Computed values

When CsLi₂Br₂Cl (#63) is calculated with r²SCAN+rVV10, the mean atoms-in-molecules (AIM) basin volume for Cs is 39.5 Å3, the mean atoms-in-molecules (AIM) basin volume for Li is 3.5 Å3, the mean atoms-in-molecules (AIM) basin volume for Br is 43.9 Å3 and the mean atoms-in-molecules (AIM) basin volume for Cl is 36.4 Å3.